| Formula | Symmetry | Case | Functional | Calculated energy gap [eV] |
|---|---|---|---|---|
| ordered GaP<sub>0.5</sub>Sb<sub>0.5</sub> | - | (11-20)-oriented film, roughly 8 angstroms thick | PBE | 1.07 |
| Mg<sub>2</sub>TiGeO<sub>6</sub> | R3 | - | GW (G0W0@PBE) | 5.64 |